| crystal | space group | theory | E_form [eV atom⁻¹] |
|---|---|---|---|
| tetragonal Al3IrCo2 | P4/mmm | HSE | -0.73 |
| orthorhombic Cu3NiLa2 | Pmm2 | r²SCAN+rVV10 | -0.19 |
| tetragonal GaNi2Si | P4/mmm | PET-OMat-S (machine-learned potential) | -0.38 |
| orthorhombic Pt3Ge2 | Cmcm | PET-OMat-S (machine-learned potential) | -0.43 |
| tetragonal AlHg2CuSe4 | I-4 | PET-MAD-S 1.6 (machine-learned potential) | -0.51 |
| tetragonal Sn2CdMgP4 | I-4 | PET-OMat-S+D3(BJ) (machine-learned potential) | -0.19 |
| LiIr2 | Fd-3m | GGA-PBEsol | 0.22 |
| tetragonal Na2K2SeTe | P4mm | DFT-LDA | -1.14 |
| tetragonal RhZrTi4 | P4/mmm | r²SCAN+SOC | -0.29 |
| trigonal CaSr2Se3 | P-3m1 | OFR2 | -2.18 |
| tetragonal Mn2V | I4/mmm | r²SCAN | 0.13 |
| tetragonal Zn2YGe | P4/mmm | AM05 | -0.43 |
| tetragonal CuTi3 | I4/mmm | GGA-PBEsol | 0.00 |
| triclinic AlGaSTeSe | P1 | GGA-PBEsol | -0.61 |
| tetragonal RhRuMoSi | I4/mmm | GGA-PBEsol | -0.49 |
| rhombohedral RhCuS2 | R-3m | r²SCAN | -0.48 |